First-principles data

Crystal	Symmetry	Theory	Remark	Energy of formation [eV per atom]
trigonal ZrSi$_2$Ge$_3$	P3m1	DFT (PBEsol)	-	0.21
monoclinic ordered Sr$_{1.5}$Ca$_{0.5}$Bi$_3$	C2	DFT (r2SCAN)	-	-0.80
Be2Cd3STe4	Imm2	hybrid DFT (HSE06)	-	-0.58
tetragonal BeCd$_4$S$_5$	I$\bar{4}$	DFT (r2SCAN)	-	-0.89
monoclinic Y$_3$LuCo$_4$	Cm	MS-B86bl	doubtful: it includes the strain energy of another functional's geometry	-0.12
tetragonal Ti$_3$Cu	I4/mmm	hybrid DFT (HSE06)	doubtful: it includes the strain energy of another functional's geometry	0.11
orthorhombic ordered CaS$_{0.25}$Se$_{0.75}$	Cmmm	DFT (PBEsol)	-	-2.09
tetragonal ordered CaS$_{0.2}$Te$_{0.8}$	I$\bar{4}$m2	PET-OMAD-S (machine-learned potential)	-	-1.49